Crystal, System, Functional, Remark, Result
"C-substituted InAlP2 (P-4m2, 6.25% of Al atoms replaced, dopant density 6.8×10²⁰ cm⁻³)", "ordered alloy, periodic array of neutral dopants, at the undoped r2SCAN lattice, site symmetry m, no spin-orbit coupling", TASK on r2SCAN geometries, "not checked against measurements; another form is close in energy, and other methods may prefer it", "calculated E − E_VBM of the second-lowest majority-spin impurity band in the gap, band average 2.20 eV; calculated E − E_V at the bottom of the second-lowest majority-spin in-gap impurity band 2.06 eV; calculated top of the second-lowest majority-spin impurity band in the gap above the valence band edge 2.31 eV; band filling of the second-lowest majority-channel impurity band inside the gap 0.0 %; share on C of the second-lowest majority-spin impurity band in the gap 16 %; site-projected weight on the neighbors of C (second in-gap impurity band from the bottom, majority spin) 33 %"
MgZnO2 (Pmc21) with 12.5% of the Zn sites occupied by Mo (2.6×10²¹ cm⁻³), "ordered alloy, periodic array of neutral dopants, at the undoped r2SCAN lattice, site symmetry m, no spin-orbit coupling", DFT-r2SCAN, "not checked against measurements; the host is distorted throughout the cell; another form is close in energy, and other methods may prefer it; the valence band edge is ill-defined", "calculated E − E_VBM of the second-lowest majority-spin impurity band in the gap, band average 2.06 eV; calculated E − E_V at the bottom of the second-lowest majority-spin in-gap impurity band 2.01 eV; calculated top of the second-lowest majority-spin impurity band in the gap above the valence band edge 2.13 eV; band filling of the second-lowest majority-channel impurity band inside the gap 100 %; share on Mo of the second-lowest majority-spin impurity band in the gap 69 %; site-projected weight on the neighbors of Mo (second in-gap impurity band from the bottom, majority spin) 15 %"
"substitutionally O-doped InAlP2 (P-4m2, 6.25% of P sites, 1.4×10²¹ cm⁻³)", "ordered alloy, periodic array of neutral dopants, at the undoped r2SCAN lattice, no spin-orbit coupling", LAK on r2SCAN geometries, not checked against measurements, "calculated E − E_VBM of the second-lowest majority-spin impurity band in the gap, band average 2.27 eV; calculated E − E_V at the bottom of the second-lowest majority-spin in-gap impurity band 2.16 eV; calculated top of the second-lowest majority-spin impurity band in the gap above the valence band edge 2.45 eV; band filling of the second-lowest majority-channel impurity band inside the gap 0.0 %; share on O of the second-lowest majority-spin impurity band in the gap 4 %; site-projected weight on the neighbors of O (second in-gap impurity band from the bottom, majority spin) 53 %"
3C-SiC (F-43m) with O on 6.25% of the Si sites (3.0×10²¹ cm⁻³), "periodic array of neutral dopants, at the undoped r2SCAN lattice, site symmetry mm2, no spin-orbit coupling", TASK on r2SCAN geometries, not checked against measurements, "calculated E − E_VBM of the second-lowest majority-spin impurity band in the gap, band average 0.59 eV; calculated E − E_V at the bottom of the second-lowest majority-spin in-gap impurity band 0.43 eV; calculated top of the second-lowest majority-spin impurity band in the gap above the valence band edge 0.80 eV; band filling of the second-lowest majority-channel impurity band inside the gap 100 %; share on O of the second-lowest majority-spin impurity band in the gap 22 %; site-projected weight on the neighbors of O (second in-gap impurity band from the bottom, majority spin) 44 %"